compound, space group, case, theory, remark, result, experiment
ordered Sc0.5In0.125Al0.25Ga0.125N, "P2/m, monoclinic", -, r2SCAN, -, volume 10.6 Å³/atom, -
ordered Sn0.5Ge0.5Bi2Te4, "P-1, triclinic", "isolated sheet, 2L", HSE06@PBE, -, theoretical minimum vertical band gap 0.898 eV, -
Ga2LuScO6 (gallium lutetium scandium oxide), "Cm, monoclinic", -, MACE-MPA-0 (machine-learned potential), -, formation enthalpy -2.80 eV atom⁻¹, -
intermetallic GdPt3, -, "slab cut parallel to the (111) plane, thickness ≈ 9 Å, Sc substituted for the outermost Gd", PBEsol, -, ⟨d_NN⟩ 2.788 Å; vertical distance between the top and bottom atoms 6.889 Å; minimum distance d_min from a substitution site to any atom in the rest of the slab 2.764 Å, -
ordered In0.5Al0.5N, "Pmc21, orthorhombic", "Cd-for-In substitution (CdIn), (001) biaxial strain ε_∥ = +0.8% (ordered-cell indexing), 1 of 8 sublattice sites", r2SCAN, -, total spin magnetic moment of the cell 0.994 μ_B; largest atomic spin magnetic moment 0.123 μ_B, -
CaCo2As2 (calcium cobalt arsenide), "I4/mmm, tetragonal", "(101) slab, thickness t = 11.0 Å", PBEsol, -, ⟨d_NN⟩ 2.382 Å; z_max − z_min of the slab's atomic positions 10.17 Å; minimum interatomic distance 2.191 Å, -
tetrataenite (NiFe), -, "(110) slab, thickness t = 8.7 Å", r2SCAN, -, magnetization M 1.77 μB/atom, -
AlBNP, "P3m1, trigonal", "neutral B vacancy (VB), 36-atom cell, μ_i = μ_i(pure element)", PBE+D3(BJ), -, ΔE_f 3.37 eV, -
Sc2ZnO4 spinel, -, -, PBEsol, -, CBM effective mass 0.43 m0, -
MoGeSi, Cmmm, "(100) surface, 7.0 Å film", optB88-vdW, doubtful: it includes the strain energy of another functional's geometry, γ_surf 1.96 J m⁻², -
Ca2FeO3Cl, P4/nmm, -, r²SCAN+rVV10, doubtful, N(E) within ~0.4 eV of E_F 0.130 states/eV per atom; spin polarization around the Fermi energy -49.04 %, -
ZnSiSb2(11-20) surface, "R3m, rhombohedral", thickness t = 4.3 Å, PBEsol, -, ionization potential (IP) 5.09 eV, -
ordered GeS0.75Se1.25(100) surface, "C2, monoclinic", thickness t = 10.2 Å, PBE0@PBE, -, theoretical band gap 2.86 eV, -
ordered AuZn0.75Cd0.25, "R-3m, rhombohedral", -, AM05, -, formation enthalpy -0.11 eV atom⁻¹, -
orthorhombic tridymite (SiO2), "C2221, orthorhombic", "(110) slab, thickness t = 13.1 Å", HSE06@PBE, -, CBM depth below vacuum 4.11 eV, SiO2 (amorphous): electron affinity = 0.9 eV (298 K)
NaSnSb, P63mc, "(10-10) surface, 7.5 Å film", HSE06, -, theoretical band gap 0.00 eV, -
LiFeP, P4/nmm, "(100) surface, 3.6 Å film", LDA, doubtful, work function φ 4.24 eV, -
beta-Si3N4, -, "C-for-N substitution (CN) (site 1 of 2), on 1 of 16 sublattice sites", PBE0@PBE, -, theoretical HOMO-LUMO energy gap ΔE_HL 2.424 eV; largest atomic spin magnetic moment 0.228 μ_B, -
MnBiSe2I, "C2/m, monoclinic", -, PBEsol, -, theoretical band gap 0.34 eV, -
ZnTlGaO4 (zinc thallium gallium oxide), "R3m, rhombohedral", "neutral Ga on the Tl site (GaTl), 28-atom cell, μ_i = μ_i(pure element)", PBE, -, ΔE_f -2.51 eV, -
CdSnP2, P3m1, "(11-20) surface, 4.2 Å film", PBEsol, -, ⟨d_NN⟩ 2.440 Å; z_max − z_min of the slab's atomic positions 2.912 Å; minimum interatomic distance 2.415 Å, -
intermetallic Hf2Au(110) surface, "I4/mmm, tetragonal", thickness t = 11.3 Å, PBE, -, work function φ 3.86 eV, -
ZrTa2Ga9, C2/m, -, PBEsol, -, formation enthalpy -0.35 eV atom⁻¹, -
SiGeN2O, "Cc, monoclinic", -, WC, doubtful, orientationally averaged effective hole mass (harmonic average) 5.002 m0, -